First-principles data

At the PBEsol+D3 level, trigonal tellurium (space group P3₁21, no. 152) shows a lowest zone-center optical phonon frequency (negative if imaginary) of 78.33 cm-1.

At the DFT-PBEsol level, half-Heusler ScPtSb (space group F-43m) shows a lowest zone-center optical phonon frequency (negative if imaginary) of 157.9 cm-1.

At the DFT-PBE level, Pb₂F₂ClBr (space group P4mm, no. 99) shows a lowest zone-center optical phonon frequency (negative if imaginary) of 25.65 cm-1, a one-third of the trace of the high-frequency dielectric tensor of 4.772, an isotropically averaged refractive index n(λ → ∞) of 2.185 and a birefringence Δn (n_e − n_o) of -0.193.

According to DFT-PBEsol, ordered Sn₀.₂Si₀.₈C (space group P3m1, no. 156) has a lowest zone-center optical phonon frequency (negative if imaginary) of 100.4 cm-1.

According to PET-OMAD-S (machine-learned potential), SnGeSi₄P₈ (space group Pm, no. 6) has a lowest zone-center optical phonon frequency (negative if imaginary) of -145.8 cm-1.

According to PET-OMat-S (machine-learned potential), GaAl₂N₂As (space group P3m1, no. 156) has a lowest zone-center optical phonon frequency (negative if imaginary) of 90.83 cm-1.

At the DFT-PBEsol level, Zn2SSe (space group P3m1) (-2.25% uniaxial strain along [0001], other dimensions held) shows a lowest zone-center optical phonon frequency (negative if imaginary) of 51.87 cm-1, a one-third of the trace of the high-frequency dielectric tensor of 6.571 and an isotropically averaged refractive index n(λ → ∞) of 2.563.

According to SevenNet-0 (machine-learned potential), BaAg₂O₂ (space group P3̄m1, no. 164) (remark: doubtful: it relaxed to a cell whose proportions differ from the given one's by over 8%) has a lowest zone-center optical phonon frequency (negative if imaginary) of 21.94 cm-1.

At the PBE+D3 level, trigonal barium disilicide shows a lowest zone-center optical phonon frequency (negative if imaginary) of 137.3 cm-1.

At the SevenNet-l3i5 (machine-learned potential) level, an ultrathin sheet of FeSe (ferrous selenide) shows a lowest zone-center optical phonon frequency (negative if imaginary) of 124.6 cm-1.

According to DFT-PBE, ordered Cs₀.₂₅K₀.₇₅Cl (space group Pm3̄m, no. 221) has a lowest zone-center optical phonon frequency (negative if imaginary) of 35.12 cm-1.

According to DFT (LDA), Al₃AsSb₂ (space group Imm2, no. 44) has a lowest zone-center optical phonon frequency (negative if imaginary) of 63.47 cm-1.

At the rigid-ion Morse (force field) level, Ba2Zr2Ti3O12 (space group R-3) shows a lowest zone-center optical phonon frequency (negative if imaginary) of 95.95 cm-1.

According to CHGNet 0.3.0 (machine-learned potential), KRuSn₂O₆ (space group P4/mmm, no. 123) has a lowest zone-center optical phonon frequency (negative if imaginary) of -293.6 cm-1.

According to LAK, a sheet of WSe2 has a lowest zone-center optical phonon frequency (negative if imaginary) of 171.9 cm-1.

According to MACE-MPA-0 (machine-learned potential), ordered Cd₀.₅Zn₀.₅Te (space group P4̄m2, no. 115) (under uniaxial strain of -0.5% in the [100] direction) has a lowest zone-center optical phonon frequency (negative if imaginary) of 39.70 cm-1.

At the DFT-PBEsol level, InGaZnO4 (space group R3m) shows a lowest zone-center optical phonon frequency (negative if imaginary) of 86.46 cm-1.

According to GFN1-xTB (tight binding), anatase TiO2 (space group I41/amd) (+1.5% shear strain between [100] and [001]) has a lowest zone-center optical phonon frequency (negative if imaginary) of -92.93 cm-1.

At the DFT-PBE level, TaAs (tantalum arsenide) (space group I4₁md, no. 109) (ε_biax = +0.5% in the (001) plane) shows a lowest zone-center optical phonon frequency (negative if imaginary) of 115.8 cm-1.

According to MACE-MPA-0 (machine-learned potential), KBiPb2O6 (space group I-42m) has a lowest zone-center optical phonon frequency (negative if imaginary) of -183.7 cm-1.

At the DFT-PBEsol level, In₂AlN₃ (space group Imm2, no. 44) (ε = -3.6% along [001], all other strain components zero) shows a lowest zone-center optical phonon frequency (negative if imaginary) of 111.0 cm-1.

At the PBE+D3(BJ) level, WSSe (space group P3̄m1, no. 164) (+4.5% shear, axes [11̄00] and [112̄0]) shows a lowest zone-center optical phonon frequency (negative if imaginary) of 26.72 cm-1, a one-third of the trace of the high-frequency dielectric tensor of 12.46 and an isotropically averaged refractive index n(λ → ∞) of 3.529.

At the DFT-PBEsol level, Ga₂AlP₂As (space group I4̄m2, no. 119) shows a lowest zone-center optical phonon frequency (negative if imaginary) of 84.25 cm-1.

At the PBE+D3(BJ) level, rhombohedral bismuth triselenide (space group R3̄m, no. 166) shows a lowest zone-center optical phonon frequency (negative if imaginary) of 43.33 cm-1.

At the DFT-PBE level, hcp lanthanum (space group P6₃/mmc, no. 194) shows a lowest zone-center optical phonon frequency (negative if imaginary) of 32.40 cm-1.

According to DFT-PBE, ordered Sc₀.₅Al₀.₅N (space group P6̄m2, no. 187) (lattice fixed to that of GaAlN₂) has a lowest zone-center optical phonon frequency (negative if imaginary) of -372.4 cm-1.

According to MACE-MPA-0 (machine-learned potential), LaPbAlZrO₆ (space group F4̄3m, no. 216) has a lowest zone-center optical phonon frequency (negative if imaginary) of -186.0 cm-1.

According to PET-MAD-S 1.6 (machine-learned potential), ordered RuSn₀.₇₅Si₀.₂₅ (space group R3, no. 146) has a lowest zone-center optical phonon frequency (negative if imaginary) of 89.46 cm-1.

According to DFT (LDA), TiS2 (space group P-3m1) (+2% biaxial strain in the (0001) plane) has a lowest zone-center optical phonon frequency (negative if imaginary) of 172.6 cm-1.

According to PET-OMat-S (machine-learned potential), ordered Nb₀.₂₅Ta₀.₇₅Si (space group Pmmm, no. 47) has a lowest zone-center optical phonon frequency (negative if imaginary) of -95.89 cm-1.

According to DFT-PBEsol, Sr₂SnZrO₆ (space group I4/m, no. 87) has a lowest zone-center optical phonon frequency (negative if imaginary) of -79.51 cm-1, a one-third of the trace of the high-frequency dielectric tensor of 4.365, an isotropically averaged refractive index n(λ → ∞) of 2.089 and a birefringence Δn (n_e − n_o) of 0.032.

At the DFT-PBEsol level, AlN (aluminum nitride) (space group P6₃/mmc, no. 194) shows a lowest zone-center optical phonon frequency (negative if imaginary) of 196.9 cm-1.